{"compound": "adsorbed CH3CN on CoAl(110) (mixed Al/Co termination, Al precoverage 14.3 nm⁻²)", "system": "supercell area of 0.91 nm²", "method": "RPBE//rev-vdW-DF2", "remark": "the same calculation in rev-vdW-DF2 missed its lab check on clean surfaces", "adsorption energy (negative if bound) [eV]": -0.54, "change in adsorption energy from the clean surface (positive if weaker) [eV]": 0.63}
{"compound": "Ir(hfac)(CO)2 adsorbed on Ir(111) precovered with 11.2 Al per nm²", "system": "1.61 nm² cell, hfac: hexafluoroacetylacetonate", "method": "optB88-vdW//rev-vdW-DF2", "remark": "the same calculation in rev-vdW-DF2 missed its lab check on clean surfaces; the surface itself rearranges; it may split as it lands; the search may have missed a lower arrangement of the layer", "adsorption energy (negative if bound) [eV]": -5.96}
{"compound": "CH3C(O)CHCCH2 adsorbed on Al/Cu-terminated η2-CuAl(001) (axes b < c < a)", "method": "rev-vdW-DF2", "remark": "this method missed its lab check", "adsorption energy (negative if bound) [eV]": -3.28, "formation energy (against CH4(g), H2O(g) and H2(g)) [eV]": 3.99}
{"compound": "N2 adsorbed on Mo(110) precovered with 2.3 acac per nm²", "system": "1.75 nm² cell, acac: acetylacetonate", "method": "r²SCAN+rVV10//rev-vdW-DF2", "remark": "the same calculation in rev-vdW-DF2 missed its lab check on clean surfaces; the layer rearranges into a higher form than its reference, and a lower one may exist; the layer has a lower arrangement that the search missed", "adsorption energy (negative if bound) [eV]": -1.50}
{"compound": "MgCp2 adsorbed on chlorinated rutile TiO2(110), with 2.6 terminal Cl and 2.6 bridging Cl per nm²", "system": "molecular adsorption, coverage 0.87 nm⁻²", "method": "HSE06-D3//r²SCAN+rVV10", "remark": "not checked against measurements; depends on the slab's thickness", "adsorption energy (negative if bound) [eV]": -1.15}
{"compound": "CO on H-covered Co(0001) (θ_H = 1 ML, fcc hollows)", "system": "molecular adsorption, coverage 1.19 nm⁻²", "method": "vdW-DF2", "remark": "not checked against measurements", "adsorption energy (negative if bound) [eV]": -0.05}
{"compound": "GeH4 adsorbed on H-terminated Ge(100)-(2×1) with one H per dimer atom", "system": "molecular adsorption, coverage 0.78 nm⁻²", "method": "ωB97M-V//r²SCAN+rVV10", "remark": "not checked against measurements", "adsorption energy (negative if bound) [eV]": -0.28}
{"compound": "MgCp2 adsorbed on bare GaAs(110)", "system": "coverage 0.74 per nm², intact", "method": "ωB97M-V//r²SCAN+rVV10", "remark": "the same calculation in r2SCAN+rVV10 missed its lab check; partly dissociated, with a bond stretched by over 18%", "adsorption energy (negative if bound) [eV]": -1.09}
{"compound": "TaBr5(ads) on Al3Ta(110) (Al-term., 7.2 CH3/nm² preadsorbed)", "system": "supercell area of 1.4 nm²", "method": "optB88-vdW//rev-vdW-DF2", "remark": "the same calculation in rev-vdW-DF2 missed its lab check on clean surfaces; an adsorbed state may be short-lived; the layer has a lower arrangement that the search missed", "adsorption energy (negative if bound) [eV]": -0.66}
{"compound": "Mo(N(CH3)2)4 adsorbed on Si-terminated tetragonal MoSi2(112) precovered with 1.2 N(CH3)2 per nm²", "system": "supercell area of 1.65 nm²", "method": "RPBE//rev-vdW-DF2", "remark": "the same calculation in rev-vdW-DF2 missed its lab check on clean surfaces", "adsorption energy (negative if bound) [eV]": -0.14}
{"compound": "atomic N adsorbed on α-cristobalite SiO2(101) with 4.9 Cl per nm²", "system": "adsorbate density 0.61 nm^-2", "method": "HSE06-D3//r²SCAN+rVV10", "remark": "not checked against measurements; at best metastable, as a reacted form is lower in r2SCAN+rVV10", "adsorption energy (negative if bound) [eV]": -0.09, "adsorption energy (against half a free N2 molecule) [eV]": 4.82}
{"compound": "Ni(dmap)2 adsorbed on Al/Ni-terminated NiAl(110) precovered with 4.9 Al(CH3) per nm²", "system": "1.64 nm² cell, dmap: 1-dimethylamino-2-propoxide", "method": "optB88-vdW//rev-vdW-DF2", "remark": "the same calculation in rev-vdW-DF2 missed its lab check on clean surfaces; the layer rearranges into a higher form than its reference, and a lower one may exist; an adsorbed state may be short-lived", "adsorption energy (negative if bound) [eV]": -1.49, "change in adsorption energy from the clean surface (positive if weaker) [eV]": 0.85}
{"compound": "NH2 on rutile GeO2(110) with a fluorinated surface of 5.6 terminal and 5.6 bridging F per nm²", "system": "molecular adsorption, coverage 0.93 nm⁻²", "method": "rev-vdW-DF2//r²SCAN+rVV10", "remark": "not checked against measurements; depends on the slab's thickness", "adsorption energy (negative if bound) [eV]": -0.26}
{"compound": "atomic I adsorbed on Ni/Si-terminated NiSi(111) precovered with 0.6 iPr-dad per nm²", "system": "1.54 nm² cell, iPr-dad: 1,4-diisopropyl-1,4-diazabutadiene", "method": "r²SCAN+rVV10//rev-vdW-DF2", "remark": "the same calculation in rev-vdW-DF2 missed its lab check on clean surfaces", "adsorption energy (negative if bound) [eV]": -3.02}
{"compound": "Pt(MeCp)Me3 adsorbed on GaN(0001), with NH2 on three in four of the top Ga atoms and NH3 on the rest", "system": "molecular adsorption, coverage 0.95 nm⁻²", "method": "rev-vdW-DF2//r²SCAN+rVV10", "remark": "not checked against measurements; the slab has an unscreened polarization field", "adsorption energy (negative if bound) [eV]": -0.52}
{"compound": "WF6 on AlN(10-10) with every top Al capped by one OH and every top N capped by one H", "system": "molecular adsorption, coverage 1.08 nm⁻²", "method": "RPBE-D3//r²SCAN+rVV10", "remark": "not checked against measurements; partly dissociated, with a bond stretched by over 18%; the surface is metastable, as it has a lower form; at best metastable, as a reacted form is lower in r2SCAN+rVV10; a bond of the surface opens", "adsorption energy (negative if bound) [eV]": -0.65}